{"formula": "(100) face of bare copper", "case": "ordered monolayer of the phosphonic acid C12H27O3P (R-PO(OH)2 → RPO3H* + ½ H2, R = dodecyl), packing density 5.26 molecules/nm², 2 per supercell", "xc": "optB88-vdW on rev-vdW-DF2 geometries", "remark": "not checked against measurements; noisy by about 0.05 eV", "substrate work function before coating [eV]": 4.83}